{"formula": "Na2PbGeTe2Se2", "sg": "No. 42", "xc": "DFT (r2SCAN)", "average Te nearest-neighbor distance [Å]": 2.595}
{"formula": "CaMg2Cu2", "sg": "No. 139", "xc": "hybrid DFT (HSE06)", "bulk modulus [GPa]": 45}
{"formula": "YSi2TaS8", "sg": "No. 119", "xc": "DFT (r2SCAN)", "effective mass of electrons [m_e]": 1.12}
{"formula": "ZnHfO3", "sg": "No. 161", "case": "same cell size and shape as ZnGeO3", "xc": "r2SCAN+D3(BJ)-ATM", "remark": "without LO-TO splitting", "maximum zone-center phonon frequency (no LO-TO splitting) [cm⁻¹]": 891}